DFT results

## ordered ZrS₀.₅Se₁.₅ (Cm), two-dimensional (2D) nanosheet, 3-layer
r2SCAN+D3(BJ) results
hole mass (harmonic mean over directions): 0.219 m_e

## ordered SnS₀.₅Se₁.₅ (P2₁/m)
PBEsol+D3(BJ) results
remark: doubtful
hole mass (harmonic mean over directions): 0.551 m_e

## ordered In₀.₅Ga₀.₅Se₀.₅Te₀.₅ (Cm), two-dimensional (2D) nanosheet, 2-layer
GLLB-SC results
hole mass (harmonic mean over directions): 1.699 m_e

## CdInGaSe4 (I-4)
revPBE results
hole mass (harmonic mean over directions): 0.340 m_e
shear modulus (Hill average): 15.22 GPa
Young's modulus (Hill average): 38.51 GPa
elastic constant C11: 39.06 GPa
elastic constant C12: 21.94 GPa
elastic constant C13: 20.62 GPa

## GaAlSeS₂ (Cm)
DFT (PBEsol) results
remark: doubtful
hole mass (harmonic mean over directions): 0.870 m_e

## ordered Sn₀.₁Ge₀.₁Si₀.₈C (P1)
DFT (PBE) results
remark: doubtful
hole mass (harmonic mean over directions): 0.519 m_e

## ordered Sb₂Se₁.₅Te₁.₅ (C2/m), two-dimensional (2D) nanosheet, 2-layer
PBE+D3(BJ) results
hole mass (harmonic mean over directions): 0.245 m_e

## In2AsO5 (P-1)
DFT (PBE) results
remark: doubtful
hole mass (harmonic mean over directions): 1.877 m_e

## Rb₃Ge₃Br₂ClI₆ (Cm)
DFT-LDA results
hole mass (harmonic mean over directions): 0.065 m_e

## YAlSc₄In₂N₈ (C2/m)
TPSS results
hole mass (harmonic mean over directions): 0.476 m_e

## ordered Ga₀.₈Al₀.₂P (Imm2)
DFT (PBE) results
hole mass (harmonic mean over directions): 0.230 m_e

## Sb₂S₃ (P3̄m1)
rev-vdW-DF2 results
hole mass (harmonic mean over directions): 0.642 m_e

## ordered GaAl₀.₅In₀.₅O₃ (R3)
DFT (PBEsol) results
hole mass (harmonic mean over directions): 1.682 m_e
shear modulus (Hill average): 93.32 GPa
Young's modulus (Hill average): 242.6 GPa
highest zone-centre vibration of the computed cell: 669.9 cm⁻¹
energy of mixing from GaAlO3 and GaInO3 in the R32 structure: 3.619 meV/atom
Poisson's ratio (Hill average): 0.300

## ordered Sn₀.₂₅Ge₀.₂₅Si₀.₅O₂ (Pm)
PBEsol+D3(BJ) results
hole mass (harmonic mean over directions): 1.548 m_e

## ordered Al₁.₅In₀.₅BN₃ (P1)
PBE+D3(BJ) results
hole mass (harmonic mean over directions): 0.930 m_e

## Lu₂InSbO₆ (R3)
DFT (PBEsol) results
hole mass (harmonic mean over directions): 2.236 m_e
shear modulus (Hill average): 50.44 GPa
Young's modulus (Hill average): 134.7 GPa
highest zone-centre vibration of the computed cell: 597.7 cm⁻¹
energy of mixing from LuSbO3 and LuInO3 in the R-3 structure: 39.68 meV/atom
Poisson's ratio (Hill average): 0.335

## ScAgP₂S₆ (P3̄1c), two-dimensional (2D) nanosheet, 2-layer
rev-vdW-DF2 results
remark: doubtful
hole mass (harmonic mean over directions): 2.329 m_e

## BiAs2SbSe3Te3, sheet
DFT (PBEsol) results
hole mass (harmonic mean over directions): 0.353 m_e
energy of mixing from Bi3SbSe3Te3 and As3SbSe3Te3 as such sheets: 6.214 meV/atom

## ScTaO₄ (P2₁)
DFT (PBE) results
remark: doubtful
hole mass (harmonic mean over directions): 2.875 m_e

## ordered Mg₀.₇₅Zn₀.₂₅Cl₂ (P1)
DFT (PBEsol) results
remark: doubtful
hole mass (harmonic mean over directions): 1.867 m_e

## Ge2HfSiN4O2 (P1)
DFT (PBEsol) results
hole mass (harmonic mean over directions): 3.609 m_e

## Sn3SiC4 (P-43m)
DFT-LDA results
hole mass (harmonic mean over directions): 0.495 m_e
shear modulus (Hill average): 119.5 GPa
Young's modulus (Hill average): 288.5 GPa
highest zone-centre vibration of the computed cell: 703.2 cm⁻¹
energy of mixing from SiC and SnC in the F-43m structure: 60.73 meV/atom
Poisson's ratio (Hill average): 0.207

## InTeI (P2₁/c)
r2SCAN+D3(BJ) results
hole mass (harmonic mean over directions): 0.585 m_e

## K2HN (R3m)
DFT (PBE) results
remark: doubtful
hole mass (harmonic mean over directions): 3.301 m_e

## MoSSe (P6₃mc), two-dimensional (2D) nanosheet, 2-layer
PBE+D3(BJ) results
hole mass (harmonic mean over directions): 1.149 m_e

## r-BN (R3m)
r2SCAN+rVV10 results
hole mass (harmonic mean over directions): 0.940 m_e

## RbKPtCl6 (F-43m)
DFT (PBEsol) results
hole mass (harmonic mean over directions): 2.457 m_e
shear modulus (Hill average): 8.23 GPa
Young's modulus (Hill average): 20.86 GPa
highest zone-centre vibration of the computed cell: 342.3 cm⁻¹
energy of mixing from K2PtCl6 and Rb2PtCl6 in the Fm-3m structure: 0.833 meV/atom
Poisson's ratio (Hill average): 0.267

## SnGe₂Si₂₁ (Cm)
DFT (PBEsol) results
remark: doubtful: the gap is so narrow that the bands may be inverted
hole mass (harmonic mean over directions): 0.241 m_e

## ordered Sn₀.₇₅Si₀.₂₅O₂ (C2)
DFT (PBE) results
remark: doubtful
hole mass (harmonic mean over directions): 6.438 m_e

## alpha-cristobalite GeO₂
DFT (PBE) results
hole mass (harmonic mean over directions): 2.955 m_e

## ordered Hf₀.₅Zr₀.₅SnO₄ (P222)
vdW-DF results
remark: doubtful
hole mass (harmonic mean over directions): 1.706 m_e

## ordered WSe₁.₇₅S₀.₂₅ (R3m)
DFT-LDA results
hole mass (harmonic mean over directions): 0.835 m_e